Formula & Space group & lab value & Method & Remark & Bulk modulus [GPa] \\
\hline
GaAl2NP2 & Imm2 & - & PBEsol & - & 105 \\
ordered Mg$_{0.5}$Hg$_{0.25}$Zn$_{0.25}$Se & I-42m & - & PBEsol & - & 52 \\
IrLaYSr$_{2}$ & P4/mmm & - & PBEsol & - & 38 \\
ReMo$_{2}$S$_{5}$Te & Cm & - & rVV10 & - & 47 \\
BaMg2Au2 & I4/mmm & - & PBEsol & - & 52 \\
CoMnSrP$_{2}$ & I-4m2 & - & PBEsol & - & 96 \\
Ni$_{2}$MnMgC & P4/mmm & - & r²SCAN & not the ground state; doubtful & 146 \\
BiSbIn2O6 & R3 & - & PBEsol & - & 67 \\
GaAs$_{2}$ & Pa-3 & - & r²SCAN & - & 70 \\
osmium disilicide & P4/mmm & - & PBEsol & - & 203 \\
PtNi2Ge3 & P4/mmm & - & PBEsol & - & 155 \\
AlNi$_{2}$Zr$_{2}$Sb & I-42d & - & PBEsol & - & 135 \\
SnCdPb$_{3}$Te$_{5}$ & R3m & - & r²SCAN & - & 45 \\
Al4BAs5 & R3m & - & PET-OMAD-S (machine-learned potential) & - & 75 \\
Pt$_{3}$RuCa$_{2}$ & R-3m & - & r²SCAN & - & 150 \\
Cs2SeSO5 & P1 & - & r²SCAN & - & 15 \\
Sr2ZnGe3 & Cm & - & PBEsol & - & 47 \\
SnSrBa$_{2}$O & P4/mmm & - & r²SCAN & - & 43 \\
PbAg$_{5}$ & R32 & - & SevenNet-0 (machine-learned potential) & - & 70 \\
ZrRu$_{4}$Ge$_{3}$ & Im-3m & - & HSEsol & - & 258 \\
GaAl$_{2}$In$_{3}$Sb$_{6}$ & C2/m & - & PBEsol & - & 60 \\
AgCdZr$_{4}$ & P4/mmm & - & PBEsol & - & 96 \\
β-tungsten & - & W (Im-3m): bulk modulus = 323.2 GPa (300 K) & PBEsol & - & 321 \\
Ru$_{4}$NbHfTi$_{2}$ & P4/mmm & - & MACE-MPA-0 (machine-learned potential) & - & 197 \\
InGa3TeSeS2 & Cm & - & HSE06+D3(BJ) & - & 34 \\
MoTi & Cmmm & - & PET-OMAD-S (machine-learned potential) & - & 170 \\
ZnVBaF$_{6}$ & P312 & - & MACE-MPA-0+D3(BJ) (machine-learned potential) & - & 61 \\
ordered Cd$_{0.2}$Zn$_{0.8}$S$_{0.8}$Te$_{0.2}$ & R3m & - & Stillinger-Weber (force field) & - & 97 \\
Ta3In & P4/mmm & - & HSE06 & - & 171 \\
GaPSSe$_{3}$ & P1 & - & PET-OMat-S+D3(BJ) (machine-learned potential) & - & 25 \\
GaCu$_{2}$Ti & F-43m & - & PBEsol & - & 145 \\
MoTi$_{3}$ & P4/nmm & - & MACE-MPA-0 (machine-learned potential) & doubtful: the cell is unstable against strain in DFT & 93 \\